Calculations on a single Ag adatom on Al(111) under 3% of biaxial tension with transition-state theory on RPBE with r2SCAN+rVV10's prefactor (remark: not checked against measurements; only a scale, as the barrier is under 3 kT) yield an adatom hop rate per path along the easy diffusion direction at 25 °C of 9.2e+10 s⁻¹, an adatom hop rate per path along the easy diffusion direction at 100 °C of 1.6e+11 s⁻¹, an adatom hop rate per path along the easy diffusion direction at 250 °C of 3.1e+11 s⁻¹ and an adatom hop rate per path along the easy diffusion direction at 400 °C of 4.4e+11 s⁻¹. Calculations on a Fe monomer on Au(100) with transition-state theory on PBEsol with r2SCAN+rVV10's prefactor (remark: the same calculation in r2SCAN+rVV10 missed its lab check on barriers) yield an adatom hop rate per path along the easy diffusion direction at 25 °C of 8.2e-08 s⁻¹, an adatom hop rate per path along the easy diffusion direction at 100 °C of 0.00079 s⁻¹, an adatom hop rate per path along the easy diffusion direction at 250 °C of 28 s⁻¹ and an adatom hop rate per path along the easy diffusion direction at 400 °C of 9400 s⁻¹. With transition-state theory on r2SCAN+rVV10 with PBEsol's prefactor, we obtain for a lone W adatom on the Mn-alloyed Ta(110) surface, with Mn in 25% of top-layer sites (remark: not checked against measurements; the clean slab's structure differs between functionals; the added element's arrangement is assumed) an adatom hop rate per path along the easy diffusion direction at 25 °C of 2.4e-14 s⁻¹, an adatom hop rate per path along the easy diffusion direction at 100 °C of 4.2e-09 s⁻¹, an adatom hop rate per path along the easy diffusion direction at 250 °C of 0.0040 s⁻¹ and an adatom hop rate per path along the easy diffusion direction at 400 °C of 8.3 s⁻¹. With transition-state theory on r2SCAN+rVV10, we obtain for a Ge monomer on W(110) (remark: this method missed its lab check on barriers) an adatom hop rate per path along the easy diffusion direction at 25 °C of 3.9 s⁻¹, an adatom hop rate per path along the easy diffusion direction at 100 °C of 960 s⁻¹, an adatom hop rate per path along the easy diffusion direction at 250 °C of 510000 s⁻¹ and an adatom hop rate per path along the easy diffusion direction at 400 °C of 1.7e+07 s⁻¹. With transition-state theory on r2SCAN+rVV10, we obtain for a single Hf adatom on monolayer h-BN (remark: this method missed its lab check on barriers; only a scale, as the barrier is under 3 kT) an adatom hop rate per path along the easy diffusion direction at 400 °C of 1.3e+11 s⁻¹. Calculations on a single Ag adatom on Mo(110) under 1.5% of biaxial tension with transition-state theory on RPBE with r2SCAN+rVV10's prefactor (remark: not checked against measurements) yield an adatom hop rate per path along the easy diffusion direction at 25 °C of 2.8e+09 s⁻¹, an adatom hop rate per path along the easy diffusion direction at 100 °C of 8.4e+09 s⁻¹ and an adatom hop rate per path along the easy diffusion direction at 250 °C of 2.9e+10 s⁻¹. Calculations on a single W adatom on Cu(111) with Co in a quarter of its top layer with transition-state theory on PBEsol (remark: not checked against measurements; the adatom is metastable, as it's lower once it enters or rearranges the surface; the added element's arrangement is assumed; the prefactor is assumed, and may be tenfold off) yield an adatom hop rate per path along the easy diffusion direction at 25 °C of 3.2e-08 s⁻¹, an adatom hop rate per path along the easy diffusion direction at 100 °C of 0.00048 s⁻¹, an adatom hop rate per path along the easy diffusion direction at 250 °C of 30 s⁻¹ and an adatom hop rate per path along the easy diffusion direction at 400 °C of 15000 s⁻¹. Calculations on a H monomer on Ir(110) with transition-state theory on PBEsol (remark: the same calculation in r2SCAN+rVV10 missed its lab check on barriers) yield an adatom hop rate per path along the easy diffusion direction at 25 °C of 4.2e+10 s⁻¹, an adatom hop rate per path along the easy diffusion direction at 100 °C of 1.4e+11 s⁻¹ and an adatom hop rate per path along the easy diffusion direction at 250 °C of 5.9e+11 s⁻¹. Calculations on an In monomer on Hf(0001) with transition-state theory on r2SCAN+rVV10 with PBEsol's prefactor (remark: this method missed its lab check on barriers; the slab's magnetism may be an artefact) yield an adatom hop rate per path along the easy diffusion direction at 25 °C of 1.8e+09 s⁻¹, an adatom hop rate per path along the easy diffusion direction at 100 °C of 7.3e+09 s⁻¹, an adatom hop rate per path along the easy diffusion direction at 250 °C of 3.6e+10 s⁻¹ and an adatom hop rate per path along the easy diffusion direction at 400 °C of 8.8e+10 s⁻¹. Calculations on a single Ru adatom on two layers of pseudomorphic Ag on Pt(111) with transition-state theory on PBEsol (remark: not checked against measurements; the added element's arrangement is assumed; only a scale, as the barrier is under 3 kT) yield an adatom hop rate per path along the easy diffusion direction at 25 °C of 3.9e+11 s⁻¹, an adatom hop rate per path along the easy diffusion direction at 100 °C of 5.1e+11 s⁻¹, an adatom hop rate per path along the easy diffusion direction at 250 °C of 6.9e+11 s⁻¹ and an adatom hop rate per path along the easy diffusion direction at 400 °C of 8.2e+11 s⁻¹. With transition-state theory on PBEsol with r2SCAN+rVV10's prefactor, we obtain for a Rh monomer on Ag(111) (remark: the same calculation in r2SCAN+rVV10 missed its lab check on barriers; only a scale, as the barrier is under 3 kT) an adatom hop rate per path along the easy diffusion direction at 25 °C of 2.7e+11 s⁻¹, an adatom hop rate per path along the easy diffusion direction at 100 °C of 4e+11 s⁻¹, an adatom hop rate per path along the easy diffusion direction at 250 °C of 6.2e+11 s⁻¹ and an adatom hop rate per path along the easy diffusion direction at 400 °C of 7.9e+11 s⁻¹. Calculations on a single Pt adatom on bare RuAl(110) with transition-state theory on r2SCAN+rVV10 with rev-vdW-DF2's prefactor (remark: this method missed its lab check on barriers; the program warned about an electronic state; the slab's magnetism may be an artefact) yield an adatom hop rate per path along the easy diffusion direction at 25 °C of 85 s⁻¹, an adatom hop rate per path along the easy diffusion direction at 100 °C of 10000 s⁻¹, an adatom hop rate per path along the easy diffusion direction at 250 °C of 2.4e+06 s⁻¹ and an adatom hop rate per path along the easy diffusion direction at 400 °C of 4.9e+07 s⁻¹.